{"compound": "α-Ga₂O₃:Nb (R-3c) with 1.56% of Ga replaced by Nb (6.5 × 10^20 cm^-3)", "system": "neutral dopants in a periodic supercell, undoped r2SCAN lattice parameters, without SOC", "method": "TASK on r²SCAN geometries", "remark": "not checked against measurements", "mean energy of the lowest Nb d resonance in the minority spin channel of the conduction band relative to the VBM [eV]": 6.74, "lower band edge of the lowest minority-channel Nb d resonance in the conduction band with respect to the VBM [eV]": 6.66, "upper edge of the lowest minority-spin Nb d band in the conduction band, above the VBM [eV]": 6.89, "occupancy of the lowest-energy minority-spin Nb d-like state in the CB [%]": 0.0, "Nb character of the lowest minority spin Nb d-derived conduction-band level [%]": 70}